At the r2SCAN with HSE06 band edges level, interstitial Ti in MgO in Fm-3m (remark: a lower state may be missing; the guest may have taken a host atom's site; less sure for a partly filled d or f shell; an unsure finite-size correction; the host's gap may be too narrow) shows a transition level above valence band (+4/+3) of 2.07 eV and a transition level below conduction band (+4/+3) of 4.47 eV. At the r2SCAN level, the (B_Si + H_i) complex in beta-Si3N4 (lowest-energy configuration for each charge state) (remark: the pair may not be bound; not checked against measurements) shows a transition level above valence band (0/-2) of 3.40 eV, a pressure coefficient of the transition level's height above the valence band (0/-2) of 4 meV/GPa and a pressure coefficient of the transition level's depth below the conduction band (0/-2) of 11 meV/GPa. At the LAK level, H interstitial in a TiN(001)/amorphous Al2O3/TiN(001) stack (d = 1.1 Å from the electrode's outermost plane, interface 1, 8.6×10¹³ cm^-2) (remark: one site in one model; only its sign was checked against measurements) shows a shift of the electron barrier (positive if the effective work function rises) of -0.07 eV. According to HSE06 on r2SCAN geometries, an O atom (bonded to 2 In; to 3 In without the defect; 2.92 Å from the defect) at an O vacancy (charge 0; the missing O was bonded to 1 In, 1 Ga and 1 Zn; nearest metals Ga at 1.5 Å, Zn at 1.8 Å, In at 1.8 Å, In at 3.4 Å and Zn at 3.4 Å) in InGaZnO4 (amorphous, quench rate = 3 K/ps) (remark: such values missed their lab check; a learned potential made the glass) has a quadrupole coupling C_Q of ¹⁷O of 4.06 MHz. At the r2SCAN level, the four-layer hexagonal inclusion on (111) in AlSb in F-43m (two-interface total) shows an expansion normal to the fault of 0.067 Å and a step in an electron's potential energy across the fault (going towards the cation face) of 0.012 eV. According to r2SCAN+rVV10//rev-vdW-DF2, HI* + O* → OH* + I* on CoSi2 (111), Si-terminated surface (remark: not checked against measurements) has a reaction energy (each species adsorbed separately) of -1.96 eV. At the r2SCAN+rVV10//rev-vdW-DF2 level, C adlayer on the Al-terminated Al3Ti(110) surface (surface cell area 1.4 nm²) (remark: not checked against measurements; the surface itself rearranges) shows a mean formation energy per adsorbate (10.7 per nm², against CH4(g) and H2(g)) of 1.90 eV, a mean formation energy per adsorbate (12.1 per nm², against CH4(g) and H2(g)) of 1.89 eV and a mean formation energy per adsorbate (12.9 per nm², against CH4(g) and H2(g)) of 1.90 eV. At the ωB97M-V/SMD//B3LYP-D4 level, bond-breaking attack by aqueous HF2⁻, with NH4⁺ present, on the Si–O bond of the low-k SiOCH model cluster Si(OSiH3)2(CH3)–OSiH3 (extra explicit H2O: 3, etchant: 1 mol/L, preassociated, mechanism: associative) (remark: this method missed its lab check) shows a gas-phase electronic part of the Gibbs energy barrier at 25 °C of -1.3 kJ/mol, a continuum solvation part of the Gibbs energy barrier at 25 °C of -15.3 kJ/mol, a zero-point part of the Gibbs energy barrier at 25 °C of 17.2 kJ/mol, a thermal enthalpy part of the Gibbs energy barrier at 25 °C of -4.9 kJ/mol and an entropic (-TΔS) part of the Gibbs energy barrier at 25 °C of 68.6 kJ/mol. According to HSE06, F_O in orthorhombic Hf0.5Zr0.5O2 between TiN(111) electrodes with 5.6 extra O per nm² (d = 1.3 Å from the electrode's outermost plane, interface 2, 3 Ti + 1 Zr coordination, 6.3×10¹³ cm^-2) (remark: one site in one model; run without spin; not checked against measurements) has a formation energy at the electrode's Fermi level (against F2 molecules and O2 molecules) of 0.89 eV. According to r2SCAN+rVV10, the etch step *PtF3 + *F → PtF4(g) (the Pt is an adatom, and takes F from the terrace) on F-covered Pt(111) (3.7 F atoms per nm² on the terrace) (1.07 nm² surface cell) (remark: its electronic state is in doubt; the open-shell product is less sure) has a zero-point correction to the reaction energy (to the separated products) of -0.01 eV. At the r2SCAN+rVV10//rev-vdW-DF2 level, the reaction SiClOC(CH3)(CHC(CH3)(O))* → acac* + SiCl* on Sc/Si-terminated ScSi(010) (axes c < a < b) (acac: acetylacetonate) (remark: not checked against measurements; the program warned about an electronic state; a bond is so stretched that an adsorbate may be little more than its pieces) shows a reaction energy (each species adsorbed separately) of -0.56 eV. According to r2SCAN on r2SCAN+rVV10 geometries, an I atom (in ISi; bonded to Si) of reacted SiI4 (split into ISi (on Cu) and 3 × I (on Cu)) on adsorbate-free Cu(111) (coverage 1.14 × 10¹⁴ cm⁻²) (remark: other products may be lower; a charge-transfer final state, so the main line may lie higher) has a Bader charge of I (with the core hole, counting its charge) of 0.00 e and an adsorbate's gain of Bader electrons with the core hole (which overstates the charge transfer) of 0.97. According to a mean-field microkinetic model on r2SCAN+rVV10//rev-vdW-DF2 (worse than guessing on published processes), thermal ALD of Ru films on a Ru(10-15) substrate by alternating pulses of Ru(η4-C4H6)(η6-C6H5Et) and O3 (doses: 10 Pa for 2 s then 100 Pa for 10 s, with 5 s purges, PhEt: ethylbenzene) (remark: this model missed its lab check; every site acts as a step edge in the model; the precursor already loosens a ligand as it lands; the model has no sink for the precursor's carbon, so any that stays limits growth; saturation is unsure, as dense layers rebuild the surface; unlimited, CVD-like growth from an endless supply of gas) has a net Ru growth per cycle (400 °C) of 83 atoms/nm². At the HISS level, the point defect N_O in monoclinic HfO2 in P21/c (O site in a shell of 3 Hf, mean radius 2.08 Å, charge states +6 and +5 with net moments of 1 μB and 0 μB respectively, the +5 state being metastable) (remark: it has rearranged away from the named sites; an unsure charge correction; such values missed their lab check) shows an emission width at 0 K (electron capture at charge +6) of 0.62 eV. At the r2SCAN+rVV10 level, a gain peak (mostly the antisymmetric C-H stretch of CH3 bonded to C; the 3rd highest in wavenumber of 3 such) in the infrared difference spectrum (after less before, reacting groups only, field normal to the surface, 20 cm-1 line width) of the step AsH2C(CH3)3(g) → AsHC(CH3)3* + H* (at two bonded surface atoms (bare Al and bare As)) on clean AlAs(110) (cell area 1.4 nm²) (remark: not checked against measurements; the product may have lower forms) shows an infrared intensity gained (per cell, as that of one line of the same height) of 27 km/mol. At the LC-ωPBE-D3(BJ)/SMD//B3LYP-D4 level, the aqueous cleavage of the Si-C bond of SiF3-CH(SiH3)2 (a cluster model of SiC or SiCO) by OH⁻ (3 further explicit waters, etchant at 1 mol/L, associative path) (remark: this method missed its lab check; no saddle was found, so a constrained structure stands in for it) shows a Gibbs energy of the first transition state relative to the separated reactants (Si-O forms, 25 °C) of 42.0 kJ/mol. According to DD-PBE0 on HSE06 geometries, the point defect Pt_i in Si (charge +1, spin 1/2, about C2h symmetry, nucleus: Si with 4 Si at 2.32 to 2.58 Å and 1 Pt at 2.39 Å, with the most spin, mean of 2 alike) (remark: probably depends on the cell's size) has a net spin on the atom (in its Voronoi cell) of 0.086 electrons. At the rev-vdW-DF2 level, a single BN sheet placed on a single polar sheet of CuBiP2Se6 (√7×√7 overlayer rotated by 19° on a 1×1 polar layer strained to match it, the polar layer's out-of-plane polarization pointing away from BN, which sits on the face lacking Cu) (remark: not checked against measurements) shows an interlayer binding energy of 15.40 meV/Å², an interlayer spacing between the facing atomic planes of 3.450 Å and an electrostatic potential step (vacuum above minus below) of -0.126 V. According to ωB97M-V//PBE0-D3(BJ), the gas-phase reaction SnH3(NH2) → SnH2 + NH3 (remark: not checked against measurements) has a reaction enthalpy at 298 K of 65.6 kJ/mol, a Gibbs energy of reaction at 298 K and 1 bar of 26 kJ/mol, a Gibbs energy of reaction at 500 K and 1 bar of 0.0 kJ/mol and a Gibbs energy of reaction at 700 K and 1 bar of -26 kJ/mol. At the ωB97M-V without VV10//ωB97X-D3(BJ) level, gaseous Fe(CO)(NO) (name: carbonyl(nitrosyl)iron) (remark: not checked against measurements; spin-contaminated) shows a mean static electronic polarizability of 10.3 Å³. According to scalar-relativistic MP2, the Cs + Hg system (two neutral atoms in free space) (collision: head-on, energy: CM frame, electronic state: lowest found) (remark: not checked against measurements) has a distance of closest approach (at 1000 eV) of 0.787 Å and a distance of closest approach (at 3000 eV) of 0.577 Å. According to r2SCAN+rVV10 on rev-vdW-DF2 geometries, one Hf atom on free-standing monolayer 1H-NbS2 with one S vacancy in the upper face (remark: not checked against measurements; noisy, as this method makes the sheet falsely magnetic) has a barrier to pass through the sheet from where it lands (from above) of 1.72 eV and a barrier to pass through the sheet from where it lands (from below) of 2.00 eV. According to HISS, a Si dangling bond (backed by three O) with added SH near the interface of SiO2 on the polar faces of 4H-SiC (a-SiO2, 4.6 Å from interface 1 with the Si-terminated (0001) face of 4H-SiC) (remark: one site in one model; the site was built around H, so may be tight; a lower structure may be missing; not checked against measurements) has a binding energy (positive if bound) relative to a free SH radical (charge 0 before and after) of 3.71 eV, a binding energy (positive if bound) relative to a free SH radical (Fermi level at the VBM of 4H-SiC) of 1.30 eV, a binding energy (positive if bound) relative to a free SH radical (Fermi level at mid-gap of 4H-SiC) of 3.14 eV and a binding energy (positive if bound) relative to a free SH radical (Fermi level at the CBM of 4H-SiC) of 3.66 eV. According to r2SCAN with HSE06 band edges, the point defect Pd_i in α-Al2O3 (optimal growth conditions for doping, Pd at 0 eV on a chemical-potential scale where the pure element is 0) (remark: a lower state may be missing; an unsure finite-size correction; not checked against measurements) has a formation energy with Fermi level at valence band top (charge +2) of 1.75 eV.